Calculated properties

When Ti5Co6In [P-3m1] is calculated with r2SCAN, the volume is 13.6 Å³/atom.
We ran r2SCAN+rVV10 on simmonsite Na2LiAlF6 and found that its formation energy is -3.47 eV/atom.